Computed values

monoclinic ZrO2 (P21/c), Hf on Zr's site next to Ti on Zr's site, charge -1, spin 1/2, about C1 symmetry, nucleus: Ti with 7 O at 2.03 to 2.34 Å, part of the defect and with the most spin by HSE06 (remark: transition-metal guests' couplings missed their lab check; much of the isotropic part may be the PAW potential's error; the orbital term is left out, and may be large) -> principal ⁴⁷Ti hyperfine value (smallest in size) 14.0 MHz, principal ⁴⁷Ti hyperfine value (middle in size) 39.6 MHz, principal ⁴⁷Ti hyperfine value (largest in size) 76.4 MHz, core-polarization part of the isotropic ⁴⁷Ti hyperfine coupling 61.5 MHz
A-La₂O₃, point defect Ti_La, charge 0, spin 1/2, about Cs symmetry, nucleus: Ti with 4 O at 1.91 to 2.03 Å, part of the defect and with the most spin by HSE06 (remark: transition-metal guests' couplings missed their lab check; much of the isotropic part may be the PAW potential's error; the orbital term is left out, and may be large) -> principal ⁴⁷Ti hyperfine value (smallest in size) 26.3 MHz, principal ⁴⁷Ti hyperfine value (middle in size) 30.0 MHz, principal ⁴⁷Ti hyperfine value (largest in size) 80.1 MHz, core-polarization part of the isotropic ⁴⁷Ti hyperfine coupling 59.7 MHz